First-principles data

According to RPBE on r2SCAN+rVV10 geometries, a shorted capacitor of polar (Pca21) Hf0.5Zr0.5O2 (111) between Pt(111) electrodes (6 cation planes thick, ordered alloy, fcc Pt strained to fit the film, abrupt single-domain model, polarization counted from cubic fluorite, polarized from bottom to top, with one O vacancy just under cation plane 2 from the bottom (by its place in the cubic fluorite), on a site that is threefold in the bulk, one per 45 Å², neutral cell) (remark: not checked against measurements; an electrode reconstructed; the defect is spread over several sites) has a defect formation energy of the vacancy (chemical potential from O₂ at 0 K, no correction applied) of 3.32 eV.

According to spin-polarized r2SCAN+rVV10 on geometries relaxed without spin, a shorted capacitor of polar (Pca21) Hf0.5Zr0.5O2 (001) between Ti-ended TiN(111) electrodes (8 cation planes thick, ordered alloy, rock-salt TiN strained to fit the film, abrupt single-domain model, polarization counted from cubic fluorite, polarized from bottom to top, with one O vacancy in the outermost layer at the bottom interface, one per 79 Å², neutral cell) (remark: not checked against measurements; the film became distorted at an interface) has a defect formation energy of the vacancy (chemical potential from O₂ at 0 K, no correction applied) of 6.11 eV.

At the r2SCAN+rVV10 level, a polar orthorhombic Hf₀.₅Zr₀.₅O₂(111) thin film (space group Pca2_1) with rhodium (111) top and bottom electrodes shorted together (6 cation planes thick, ordered alloy, fcc Rh strained to fit the film, abrupt single-domain model, polarization counted from cubic fluorite, polarized from bottom to top, with one O vacancy just under cation plane 2 from the bottom (by its place in the cubic fluorite), on a site that is threefold in the bulk, one per 45 Å², neutral cell) (remark: not checked against measurements; the defect is spread over several sites) shows a defect formation energy of the vacancy (chemical potential from O₂ at 0 K, no correction applied) of 4.70 eV, a ΔNe (Bader, defect to bottom electrode's own atoms) of 0.89 and a number of electrons donated by the defect to the top electrode's own atoms (Bader analysis) of 0.03.

At the RPBE on r2SCAN+rVV10 geometries level, (111)-oriented polar orthorhombic Hf₀.₅Zr₀.₅O₂ (space group Pca2_1) between short-circuited (0001)-oriented ruthenium electrodes (6 cation planes thick, ordered alloy, hcp Ru strained to fit the film, abrupt single-domain model, polarization counted from cubic fluorite, polarized from bottom to top, with one O vacancy just under cation plane 6 from the bottom (by its place in the cubic fluorite), on a site that is threefold in the bulk, one per 45 Å², neutral cell) (remark: not checked against measurements) shows a defect formation energy of the vacancy (chemical potential from O₂ at 0 K, no correction applied) of 4.35 eV.